Crystal	Space group	System	Method	Bader charge on Cd [e]	Magnetic moment on the Cd atom [μB]	Ω_rel [Å³]	d_min(Cd-Ti) [Å]	d_min(Cd-Ta) [Å]	d_min(Cd-N) [Å]
titanium tantalum nitride TiTaN₂	#141	cadmium on the nitrogen site, chemically ordered alloy	r2SCAN	-0.58	0	18.5	2.37	2.49	2.71